rev-vdW-DF2 predicts that Co(Me-amd)2 adsorbed on Co/Si-terminated CoSi(100) precovered with 10.2 H per nm² (1.56 nm² cell, Me-amd: N,N'-dimethylacetamidinate) has a shortest Co-Si distance (adsorbate Co, surface Si) of 2.20 Å, a shortest adsorbate-surface Co-Co bond length of 2.50 Å, a shortest N-Co distance (adsorbate N, surface Co) of 1.98 Å, a shortest N-Si distance (adsorbate N, surface Si) of 1.86 Å, a r_max(Co–N), adsorbate-internal bonds of 2.18 Å and a r_max(C–N), adsorbate-internal bonds of 1.48 Å.